First-principles data

r2SCAN predicts that Pt2InGa in P21/m has a platinum 5d density of states at the Fermi energy per eV per platinum atom of 0.14, an indium 5s density of states at the Fermi energy per eV per indium atom of 0.072, an indium 5p density of states at the Fermi energy per eV per indium atom of 0.23, a gallium 4s density of states at the Fermi energy per eV per gallium atom of 0.078 and a gallium 4p density of states at the Fermi energy per eV per gallium atom of 0.23. r2SCAN predicts that Ag4Zn2F9 in C2/c, monoclinic has a per-atom electron population of the occupied Ag(4d) states of 9.8, an occupied Ag 4d band center relative to the Fermi level of -1.52 eV, a per-atom electron population of the occupied Zn(3d) states of 10, an occupied Zn 3d band center relative to the Fermi level of -4.32 eV, a per-atom electron population of the occupied F(2p) states of 5.7 and an occupied F 2p band center relative to the Fermi level of -4.01 eV. r2SCAN gives K2ScTe3O12 in R-3m, rhombohedral a total spin magnetization with SOC of 1.00 μB per formula unit. r2SCAN gives TiFeGa2 in P4/mmm, tetragonal a V/N of 14 Å^3/atom.